At the VASP (PBEsol) level, 10^19 cm⁻³ Li-doped ZnTe from growth at 800 °C and anion share 1 shows a log₁₀ of the valence-band hole concentration in cm⁻³ of 19.25, a thermal ionisation energy of the acceptor of 0.0447 eV and a dopant supersaturation of -0.536 eV.
According to VASP (PBEsol), aluminum-doped 4H-SiC with a doping concentration of 10^19.3 cm⁻³, grown at 1350 °C, an anion share of 0.6 and a hydrogen pressure of 10^−1 bar (remark: hydrogen from H2 or its compound with the anion, whichever gives it the lower chemical potential) has a log₁₀ of the valence-band hole concentration in cm⁻³ of 18.54, a thermal ionisation energy of the acceptor of 0.160 eV, a log₁₀(compensating charge density/cm⁻³) of 14.04 and a dopant supersaturation of -0.226 eV.
According to HSE (33% exact exchange) defect energies in mass action, 10^19.65 cm⁻³ Na-doped SnSe from growth at 700 °C and anion share 1 has a log₁₀ of the valence-band hole concentration in cm⁻³ of 19.95, a log₁₀(compensating charge density/cm⁻³) of 16.67 and a dopant supersaturation of -0.127 eV.
At the VASP (PBEsol) level, 10^16 cm⁻³ Na-doped SnO from growth at 500 °C and anion share 0 shows a log₁₀ of the valence-band hole concentration in cm⁻³ of 19.35, a common logarithm of the solubility per cubic centimeter of 19.09 and a dopant supersaturation of -0.501 eV.
According to VASP (PBEsol with hybrid band edges), 10^16 cm⁻³ Li-doped CuI from growth at 350 °C and anion share 0.7 has a log₁₀ of the valence-band hole concentration in cm⁻³ of 19.07, a thermal ionisation energy of the acceptor of 0.150 eV, a log₁₀(compensating charge density/cm⁻³) of 18.17, a common logarithm of the solubility per cubic centimeter of 21.44 and a dopant supersaturation of -0.672 eV.
According to our DFT code (r2SCAN), WSe2, doped with 10^19 cm⁻³ Nb, grown at 1000 °C with anion share 0.3 and 10^−3.5 bar of hydrogen, annealed at 425 °C has a log₁₀ of the valence-band hole concentration in cm⁻³ of 18.62 and a dopant supersaturation of -1.04 eV.
At the VASP (PBEsol with hybrid band edges) level, 10^20.7 cm⁻³ Nb-doped WS2 from growth at 900 °C and anion share 0 shows a log₁₀ of the valence-band hole concentration in cm⁻³ of 20.70.
According to our DFT code (r2SCAN), aluminum-doped 4H-SiC with a doping concentration of 10^20.24 cm⁻³, annealed at 1200 °C after growth at 2200 °C, an anion share of 1 and a hydrogen pressure of 10^−1 bar (remark: hydrogen from H2 or its compound with the anion, whichever gives it the lower chemical potential) has a log₁₀ of the valence-band hole concentration in cm⁻³ of 19.87, a common logarithm of the solubility per cubic centimeter of 20.65 and a dopant supersaturation of -0.434 eV.
According to VASP (PBEsol with hybrid band edges), GaSe co-doped with 10^17.3 cm⁻³ Cd and 10^20.7 cm⁻³ Te and grown at 900 °C with an anion share of 0.8 has a log₁₀ of the valence-band hole concentration in cm⁻³ of 15.67, a log₁₀(compensating charge density/cm⁻³) of 17.12, a common logarithm of the solubility per cubic centimeter of 18.29 and a dopant supersaturation of -0.255 eV.
According to VASP (PBEsol), GaAs, doped with 10^19.08 cm⁻³ Be, grown at 880 °C with anion share 0.53 and 10^−1 bar of hydrogen, annealed at 550 °C has a log₁₀ of the valence-band hole concentration in cm⁻³ of 19.08, a thermal ionisation energy of the acceptor of 0.0202 eV, a log₁₀(compensating charge density/cm⁻³) of 14.48 and a dopant supersaturation of -0.879 eV.
At the VASP (PBEsol with hybrid band edges) level, 10^19.2 cm⁻³ Be-doped BAs from growth at 830 °C and anion share 0.8 shows a log₁₀ of the valence-band hole concentration in cm⁻³ of 19.20, a thermal ionisation energy of the acceptor of 0.0474 eV, a common logarithm of the solubility per cubic centimeter of 19.04 and a dopant supersaturation of 0.0723 eV.